First-principles data

Calculations on the etch step (*O)2SiF2 + HCl(g) + H2O(g) → (*O)SiClF2 + *OH + H2O(g) (HCl breaking the Si-O back bond, with H2O as the proton's relay) on α-quartz SiO2(0001) surface with 9.7 geminal OH groups per nm² (1.44 nm² cell) with HSE06-D3(BJ)//r²SCAN+rVV10 with a CCSD(T) cluster correction (remark: not checked against measurements; a proton is already shared or passed in the adsorbed state) yield a pre-reaction coadsorption energy of the two molecules (negative values indicate binding) of -0.93 eV.